r2SCAN gives Hf$_{0.75}$Zr$_{0.25}$O$_{2}$:La (Pca2₁, 12.5% cation-site substitution, 3.12% of O sites vacant for charge balance) (stress-free, one quasi-random Hf21Zr7La4O62 cell) (remark: not checked against measurements; uncertain, as one strain is very soft) a Hill bulk modulus, B$_{H}$ of 195 GPa and a G$_{H}$ of 61 GPa.
r2SCAN+rVV10 predicts that tetragonal P42/nmc Hf$_{0.5}$Zr$_{0.5}$O$_{2}$ with Co substituting 9.38% of the cation sites and charge-compensating vacancies on 4.69% of the O sites (stress-free, one quasi-random Zr15Hf14Co3O61 cell) (remark: not checked against measurements; the tetragonal cell is distorted, and is tetragonal only on average) has a Hill bulk modulus, B$_{H}$ of 179 GPa and a G$_{H}$ of 71 GPa.
r2SCAN+rVV10 gives polar orthorhombic (Pca21) ZrO2 with La on 12.5% of the cation sites, Ce on 6.25% of the cation sites and compensating vacancies on 3.12% of the O sites (stress-free, one quasi-random Zr26La4Ce2O62 cell) (remark: not checked against measurements; the polar phase is strongly distorted) a Hill bulk modulus, B$_{H}$ of 199 GPa and a G$_{H}$ of 84 GPa.
r2SCAN+rVV10 gives monoclinic P21/c HfO$_{2}$ with 12.5% cation-site In doping and 3.12% of O sites vacant for charge compensation (stress-free, one quasi-random Hf28In4O62 cell) (remark: not checked against measurements) a Hill bulk modulus, B$_{H}$ of 203 GPa and a G$_{H}$ of 93 GPa.
PBEsol gives Pca2₁ ZrO$_{2}$ with Sr on 3.12% and Mo on 3.12% of the cation sites (stress-free, one quasi-random Zr30SrMoO64 cell) (remark: not checked against measurements) a Hill bulk modulus, B$_{H}$ of 186 GPa and a G$_{H}$ of 95 GPa.
HSE06 gives polar orthorhombic (Pca2_1) HfO$_{2}$, Gd on 6.25% of cation sites, Sc on 6.25% of cation sites, compensating O vacancies on 3.12% of O sites (stress-free, one quasi-random Hf28Gd2Sc2O62 cell) (remark: not checked against measurements) a Hill bulk modulus, B$_{H}$ of 208 GPa and a G$_{H}$ of 100 GPa.
LDA predicts that orthorhombic Pca2_1 Hf$_{0.5}$Zr$_{0.5}$O$_{2}$:Al (6.25% of cation sites) with compensating vacancies on 1.56% and additional uncompensated vacancies on 3.12% of the O sites (stress-free, one quasi-random Hf15Zr15Al2O61 cell) (remark: not checked against measurements; uncertain, as one strain is very soft) has a Hill bulk modulus, B$_{H}$ of 220 GPa and a G$_{H}$ of 101 GPa.
PBEsol gives Pca2₁ HfO$_{2}$ with In on 6.25% and Ta on 6.25% of the cation sites (stress-free, one quasi-random Hf28In2Ta2O64 cell) (remark: not checked against measurements) a Hill bulk modulus, B$_{H}$ of 213 GPa and a G$_{H}$ of 109 GPa.